formula & space group & case & functional & remark & result \\
\hline
monoclinic HfO$_2$ & - & Ti substitutional on Hf neighboring a Mg substitutional on Hf (TiHf–MgHf), total spin moment of 0 μB in the -2 charge state and 1 μB in the -3 charge state & DFT (r2SCAN) & the pair isn't bound at some charges; the host also self-traps holes; such energies were too low in their lab check & vertical luminescence energy for valence-band hole capture, initial defect charge -3 2.99 eV \\
the reaction RhCl(CO)2* → RhCl(CO)* + CO* on Si-terminated MnP-type RhSi(011) (axes b < a < c) precovered with 12.6 Si per nm² & - & 1.58 nm² cell & r²SCAN+rVV10//rev-vdW-DF2 & the same calculation in rev-vdW-DF2 missed its lab check on clean surfaces' barriers; the surface itself rearranges; an adsorbed state may be short-lived; it may split as it lands; the search may have missed a lower arrangement of the layer; only an estimate, as no saddle converged & forward activation barrier from the adsorbed reactant 1.30 eV \\
adsorbed CO on clean ZrN(100) & - & associative (non-dissociative) adsorption at 0.73 nm⁻² & r²SCAN+rVV10 & this method missed its lab check; the program warned about an electronic state & adsorption energy (negative if bound) -1.27 eV \\
hydroxylated α-Al2O3(0001), with 15.3 bridging OH per nm² & - & F atom (in C5HF6O2, which has no bond to the surface; bonded to C; one of 6 alike) of reacted hexafluoroacetylacetone (enol) (split into C5HF6O2 (with no bond to the surface) and H (on O)), coverage 0.73 per nm² & PBEsol ΔSCF on r²SCAN+rVV10 geometries & not checked against measurements; other products may be lower & F 1s binding energy shift with respect to F bonded to C in Hhfac vapor, average of 6 like atoms -1.98 eV \\
S diffusion along the (10-12)[1-210] symmetric tilt grain boundary in hcp Ru & - & - & RPBE & the same calculation in r2SCAN missed its lab check & vacancy-mediated migration barrier of substitutional S on Ru sites along [1-210], as an S–vacancy pair 1.70 eV; vacancy-mediated migration barrier of substitutional S on Ru sites along [10-1-1], as an S–vacancy pair 2.30 eV; energy barrier for S interstitial or interstitialcy migration along [1-210] 0.93 eV; energy barrier for S interstitial or interstitialcy migration along [10-1-1] 3.11 eV \\
Ti2N & P42/mnm & interstitial I, most stable site, I next to 8 Ti and 3 N, host Ti/N displaced off the lattice sites, I taken from I2 gas & RPBE on rescaled r²SCAN geometries & not checked against measurements; the lowest interstitial has a host atom off its site, which may take a high barrier to reach; in the undisturbed crystal it would dissolve less, bind to vacancies more strongly and perhaps move faster; the small cell strains the interstitial, raising its energy & solution energy without ZPE correction 6.96 eV; ΔE$_{sol}$ (with r2SCAN ZPE correction) 6.99 eV \\
(101)-oriented alpha-cristobalite SiO$_2$ with 4.9 Q3 Si-OH surface sites per nm² & - & band of the Si-O stretch of OH bonded to Si (one mode per cell) at the reacting site after the step O-H* + GaMe3 → O-GaMe2* + CH4, slab model with a cell area of 1.6 nm² & r²SCAN+rVV10 & the product may have lower forms & avg. bond length (stretching bonds) 1.628 Å; Cartesian spring constant between the bonded atoms along the internuclear axis 26.3 eV/Å² \\
bare (110)-oriented molybdenum surface & - & C atom (bonded to 3 H and C; one of 4 alike) of intact adsorbed Hf(NEtMe)4, 0.65 nm⁻² coverage & PBEsol ΔSCF on r²SCAN+rVV10 geometries & not checked against measurements; a charge-transfer final state, so the main line may lie higher & core-level C 1s binding-energy shift (relative to C bonded to 3 H and C in gaseous Hf(NEtMe)4, after adding the adsorbate-free surface's work function) -0.01 eV \\
Ga–As bond cleavage in Ga(OH)$_2$(H$_2$O)-AsH$_2$ (a cluster model of GaAs) by OH⁻ in aqueous solution & - & no extra explicit H2O, [etchant] = 1 M, hydrolytic pathway & PBE0-D3(BJ)/SMD//B3LYP-D4 & this method missed its lab check; includes the metal's uptake of water; the metal may hold too few waters; with so few waters the separated reactants lie too high, so the etchant seems too reactive & Gibbs energy at 25 °C of transition state 1 (Ga–O formation with Ga–As scission) with respect to the infinitely separated reactants 0.5 kJ mol⁻¹ \\
near-interface V_O–F defect in an a-SiO$_2$/ML MoS$_2$ stack & - & at a depth of 1.8 Å in amorphous SiO$_2$ from interface 1 & r²SCAN+rVV10 & one site in one model; shallow levels aren't counted; includes a wider rearrangement of the stack & most stable charge state for E$_F$ at the valence band maximum of monolayer MoS$_2$ 1 e; q$_{stable}$ (E$_F$ = E$_{CBM}$ of monolayer MoS$_2$) 0.00 e \\
dissociation of adsorbed SiHI$_2$ into SiI$_2$* and H* on the Ru/Si-terminated (110) surface of CsCl-type RuSi at a F precoverage of 14.4 nm⁻² & - & periodic surface cell of 0.97 square nanometres & rev-vdW-DF2 & this method missed its lab check on clean surfaces' barriers; the surface itself rearranges; the layer rearranges into a lower form than its reference; an adsorbed state may be short-lived; the layer has a lower arrangement that the search missed; the search may have missed a lower arrangement of the layer; may include a further rebuilding of the surface; the layer is metastable; only an estimate, as no saddle converged & transition-state energy relative to the separately adsorbed products 1.13 eV \\
the reaction H2O2* → 2 OH* on Rh(111) precovered with 6.0 Cl per nm² & - & 1.01 nm² cell & r²SCAN+rVV10//rev-vdW-DF2 & not checked against measurements; an adsorbed state may be short-lived; the slab's lower magnetic state isn't used & Δ$_r$E for separately adsorbed species -2.27 eV \\
BeSe & F-43m & cleavage along the (110) plane, cleaved between atomic layers 1.83 Å apart, each surface terminated by both Be and Se & HSE06 on r²SCAN geometries & not checked against measurements & relaxed work of separation W$_{sep}$ in the 1×1 surface cell (both surfaces combined) 1.079 J m-2 \\
bare Ir(111) & - & band of the skeletal bend at C bonded to three C (mixed with the skeletal bend at CH bonded to two C and Ir; skeletal bend at CH bonded to two C and Pt; one mode per cell) at the reacting site after the step Pt(MeCp)Me3 → Pt(MeCp)Me2* + Me*, 1.0 nm² cell & rev-vdW-DF2 & not checked against measurements; other bonds also changed, which the equation doesn't show; the product may have lower forms & out-of-plane IR intensity per cell 0.4 km/mol \\
H_i near the a-HfO$_2$/a-SiO$_2$ interface & - & host a-HfO$_2$, depth from interface 1: 1.8 Å, bonded neighbors: 1 O at q = +1, 2 Hf at q = -1, Fermi level: VBM of a-HfO$_2$, reservoir: H$_2$ molecules & DFT (r2SCAN) & one site in one model; not checked against measurements & formation energy (q = -1) 3.81 eV \\
diffusion of the interstitial B along the (112)[1-10] symmetric tilt grain boundary in C11b WSi2 & - & - & DFT (r2SCAN) & not checked against measurements; a path might leave an antisite behind & migration activation energy E$_a$,m parallel to [1-10] 2.73 eV; migration activation energy E$_a$,m parallel to [11-1] 2.04 eV; lowest-direction migration energy relative to bulk 0.31 eV; migration barrier in the easiest direction minus the bulk's, plus the segregation energy -1.54 eV \\
reaction NiH(tmeda)Cl* → Ni(tmeda)Cl* + H* on Al-terminated Ni2Al3(10-11) & - & tmeda: tetramethylethylenediamine & RPBE//rev-vdW-DF2 & - & forward activation barrier from the adsorbed reactant 0.48 eV \\
non-crystalline In-Zn oxide of metal composition In:Zn = 1:2 & - & Zn atom (bonded to 3 O; to 4 O without the defect; 2.09 Å from the defect) at an O vacancy (charge +2; the missing O was bonded to 4 Zn; nearest metals Zn at 2.0 Å, Zn at 2.1 Å, Zn at 2.3 Å, Zn at 2.5 Å and Zn at 3.5 Å) & LAK on r²SCAN geometries & such values missed their lab check; a learned potential made the glass; includes a lasting rearrangement of the glass & ⁶⁷Zn NMR quadrupolar coupling parameter C_Q 53.4 MHz \\
2H-WS$_2$ & - & H interstitial neighboring a Mo substitutional on W ($\mathrm{H_{i}}$–$\mathrm{Mo_{W}}$), 2H polytype, at the measured lattice, charge 0, Cs symmetry, local vibrational mode: the 2nd highest of 4, a bend or wag of H across its bond to S & RPBE & - & harm. freq. 629 cm⁻¹ \\
wurtzite GaN & P6$_3$mc & Zn substitutional on Ga neighboring a Zn substitutional on Ga (ZnGa–ZnGa), charge -1, spin 1/2, about Cs symmetry, nucleus: N with 3 Ga at 1.92 to 1.93 Å and 1 Zn at 2.02 Å, 3.21 Å from the atom with the most spin, mean of 2 alike & PBEsol on HSE06 geometries & - & ¹⁴N Fermi contact hyperfine constant 6.70 MHz; ¹⁴N anisotropic hyperfine constant b (A∥ = a + 2b) 5.01 MHz; spin-up minus spin-down electron count in the atom's Voronoi cell 0.101 electrons \\
*SiHF$_3$ → *SiHF$_2$ + *F over Pt(111) & - & - & r²SCAN+rVV10//rev-vdW-DF2 & the same calculation in rev-vdW-DF2 missed its lab check; it probably has a faster way to split; DFT didn't follow the whole path & forward activation barrier from the adsorbed reactant 0.98 eV; transition-state energy referenced to the vapour-phase reactant 0.64 eV \\
bare TiN(100) & - & surface Ti atom (bonded to H and 5 N; 0.1 Å below the adsorbate-free surface's top heavy atom) beside reacted SiH3Cl (split into SiH3 (on N and Ti) and Cl (on Ti)), coverage 0.86 per nm² & PBEsol ΔSCF on r²SCAN+rVV10 geometries & its lab check passed, but had no case like this; other products may be lower & Ti 2p3/2 core-level shift with respect to the substrate line -0.07 eV \\
gaseous SnMe3Cl & - & name: chlorotrimethyltin & G0W0@ωB97X-D3(BJ)//ωB97X-D3(BJ) & not checked against measurements & binding energy of the occupied level numbered 2 from the HOMO, degenerate sets counted once 11.5 eV; binding energy of the occupied level numbered 3 from the HOMO, degenerate sets counted once 11.7 eV; binding energy of the occupied level numbered 4 from the HOMO, degenerate sets counted once 14.3 eV; binding energy of the occupied level numbered 5 from the HOMO, degenerate sets counted once 14.6 eV; binding energy of the occupied level numbered 6 from the HOMO, degenerate sets counted once 15.6 eV; binding energy of the occupied level numbered 7 from the HOMO, degenerate sets counted once 22.3 eV \\
Ge(110), with one H on each top Ge atom & - & etch step (*Ge)(*GeH)2GeH + H2(g) → (*GeH)2GeH2 + *GeH (H2 breaking the Ge-Ge back bond), 1.36 nm² cell & transition-state theory on RPBE//r²SCAN+rVV10 & r2SCAN+rVV10 missed its lab check on barriers & log10 of the reaction rate per free site in s⁻¹ from the gas phase at 1 Torr and 25 °C -36.4; log10 of the reaction rate per free site in s⁻¹ from the gas phase at 1 Torr and 250 °C -18.6; log10 of the reaction rate per free site in s⁻¹ from the gas phase at 1 Torr and 600 °C -9.2 \\